DFT results

r²SCAN run on Si (space group No. 227), substitutional Ti on the Si site at the 90° Shockley partial dislocation, Burgers vector 1/6⟨112⟩, line along ⟨110⟩, glide plane (111), core structure: glide set, with the single-period reconstruction, one defect per 15.4 Å of line finished: shortest bond length of Ti at the dislocation core in the 0 charge state = 2.48 Å, Löwdin charge on Ti at the dislocation core in charge state 0 = 0.77 e, lowest-energy site to core center distance (q = 0) = 0.9 Å, excess Voronoi cell volume in the defect-free core at its preferred segregation site (charge state 0) = -1.2 %
r²SCAN run on Ge (space group No. 227), substitutional Ti on the Ge site at the 30° Shockley partial dislocation, Burgers vector 1/6⟨112⟩, line along ⟨110⟩, glide plane (111), core structure: glide set, with its core atoms paired along the line, one defect per 16.1 Å of line finished: nearest-neighbour distance of Ti in the bulk, charge state -1 = 2.51 Å, q_Löwdin(Ti), bulk, defect charge -1 = 0.87 e, Hirshfeld magnetic moment of Ti in the bulk in charge state -1 = 0.84 μ_B